Calculated properties

a-InGaZnO4 (cooling rate 3 K/ps), O atom (bonded to 2 In and 1 Ga at 1.82 to 2.20 Å), defect-free, quenched sample 7 by LAK on r2SCAN geometries (remark: such values missed their lab check; a learned potential made the glass) => ¹⁷O C_Q 4.99 MHz
α-cristobalite SiO2(101) with 4.9 single silanols per nm², reaction O-Hf(NEtMe)3* → O-Hf(NEtMe)(NMeCHMe)* + HNEtMe (hydrogen transfer between ligands; following O-H* + Hf(NEtMe)4 → O-Hf(NEtMe)3* + HNEtMe; the grafted Hf is bonded to one O and one OH of the surface), 1.63 nm² cell by RPBE//r2SCAN+rVV10 (remark: not checked against measurements; other bonds change too) => ΔE to the non-interacting products (reaction energy) 0.91 eV, energy of reaction to the adsorbed products (desorption not included) 0.86 eV, product desorption energy 0.05 eV